Computed values

compound  symmetry  theory  remark  magnetic moment per atom [Bohr magnetons per atom]  observed
calcite-type iron(III) borate  -  r2SCAN+D4  in its own antiferromagnetic order  0.00  -
orthopyroxene manganese metagermanate  -  vdW-DF3-opt2  in its own antiferromagnetic order  0.00  -
AlV4S8  F-43m  r2SCAN+D3  -  0.38  -
molybdenum oxide dichloride  No. 12  DFT-LDA  -  0.00  -
Rh2FeSn  I4/mmm  rev-vdW-DF2  -  0.96  saturation moment per atom = 0.925 μB (tetragonally distorted Heusler, 4.2 K)
C15 ZrFe2  -  r2SCAN+D4  -  1.18  saturation moment per atom = 1.07 μB (C15)
C14 ScMn2  No. 194  RPBE  -  0.07  -
HfAu2  I4/mmm  LAK  -  0.07  -